First-principles data

With DFT (PBEsol), we obtain for In3Cu5O4 (space group C2) a mean atomic volume of 16.1 Å3/atom.

With r2SCAN meta-GGA, we obtain for In4TeSe2S (space group Fmm2) (-2% biaxial strain in the (001) plane) an a-axis lattice constant of 6.701 angstrom, a b of 11.43 angstrom, a cell parameter along the c axis of 11.88 angstrom, a density of 5.671 g/cm³, a mean nearest-neighbour (NN) spacing of 2.776 angstrom and a minimum distance from In to its nearest neighbors of 2.491 angstrom.

Calculations on barium chloride (BaCl<sub>2</sub>) (space group P-62m) (uniaxial strain ∥ [0001]: -3%, transverse dimensions constant) with DFT (PBE) yield a calculated band-gap energy of 4.46 eV.

Calculations on a sheet of Ge3SSe5 (on the lattice of Pt3SSe5) with DFT (PBE) (remark: doubtful) yield an ionization energy of 5.86 eV.

Calculations on SnGe3Si2N8 (space group Pm) (+4.5% shear strain between [001] and [010]) with DFT (PBE) (remark: doubtful) yield a harmonic mean of the directional hole effective masses of 1.471 mₑ.

Calculations on Pd2InSb (space group P4/mmm) with PET-OMat-S (machine-learned potential) yield a mean atomic volume of 18.9 Å3/atom.

Calculations on B2 CoGa (space group Pm-3m) with revPBE yield a density of electronic states g(E) within roughly 0.2 eV on either side of the Fermi level of 0.632 states/eV per atom and a mean carrier speed at the Fermi energy of 2.450 10⁵ m/s.

Experimentally, YAl2 (Fd-3m) has a bulk modulus of 80 GPa. Calculations on YAl2 (space group Fd-3m) with PET-OMAD-S (machine-learned potential) yield a bulk modulus B of 74 GPa.

With PBE0@PBE, we obtain for gallium aluminum arsenide (Ga<sub>2</sub>AlAs<sub>3</sub>) (space group Imm2) (biaxial ε<sub>∥</sub> = -1%, (001) plane) a calculated minimum direct band gap of 2.390 eV.

With r2SCAN meta-GGA, we obtain for hafnium niobium carbide (Hf<sub>5</sub>NbC<sub>6</sub>) (space group C2/m) a density of electronic states g(E) within roughly 0.4 eV on either side of the Fermi level of 0.160 states/eV per atom.

With DFT (PBE), we obtain for thulium osmium iron silicide (Tm<sub>2</sub>Os<sub>2</sub>FeSi<sub>10</sub>) (space group P4/mbm) a formation energy of -0.20 eV per atom.

Calculations on aluminum indium nitride (Al<sub>3</sub>InN<sub>4</sub>) (space group Cm) (ε_[010] = -0.75%, uniaxial) with mBJ yield a calculated band-gap energy of 3.18 eV.

Calculations on PtOS (space group P4/nmm) (lattice parameters set to ZrOS values) with PET-OMat-S (machine-learned potential) (remark: without LO-TO splitting) yield a highest phonon wavenumber at q = 0 (without LO–TO splitting) of 355 1/cm.

Calculations on tungsten molybdenum silicide (WMoSi<sub>4</sub>) (space group P2) with DFT (PBEsol) yield a minimum distance from W to its nearest neighbors of 2.570 angstrom and a distance from tungsten to the furthest atom in its first coordination sphere of 2.666 angstrom.

With DFT (PBE), we obtain for lanthanum bismuth aluminum oxide (LaBiAl<sub>2</sub>O<sub>6</sub>) (space group R32) (biaxial ε<sub>∥</sub> = +0.75%, (0001) plane) a harmonic mean of the directional hole effective masses of 1.804 mₑ, a total energy per atom referenced to zero strain of 1.407 meV/atom and a mean in-plane stress σ<sub>∥</sub> (positive = tensile) of 3.012 GPa.

Calculations on the Tb-Al compound Tb<sub>3</sub>Al (space group Pm-3m) (ε_[111] = +1%, uniaxial) with DFT (PBE) yield a density of electronic states g(E) within roughly 0.2 eV on either side of the Fermi level of 4.226 states/eV per atom, a mean carrier speed at the Fermi energy of 0.771 10⁵ m/s, a spin polarization near the Fermi level of -72.50 %, a max. atomic spin moment m<sub>s</sub> of 5.739 Bohr magnetons, a total energy per atom referenced to zero strain of 0.723 meV/atom and an applied uniaxial stress (σ > 0 for tension) of 0.818 GPa.